IrGeAs (Pmn2_1) by HSE06 => calculated least direct gap 0.85 eV
aluminum sulfide (Al2S3) (R-3c) by HSE06 => calculated least direct gap 3.72 eV, density 2.91 g/cm³, energy above competing phases 37 meV/atom; vs experiment: density = 2.36 g/cm³ (γ); Al2S3 (α, P61): band gap = 4.1 eV (300 K)
cesium trifluoride (CsF3) (R-3m) by HSE06 => calculated least direct gap 4.10 eV
LiSbS2 (R-3m) by HSE06 => calculated least direct gap 1.51 eV